[r²SCAN+rVV10] AlTaO4 (space group Cmmm): modulus of elasticity in shear = 134 GPa, Young's modulus = 341 GPa
[r2SCAN meta-GGA] DyIrSi3 (space group I4mm): modulus of elasticity in shear = 66 GPa, Young's modulus = 170 GPa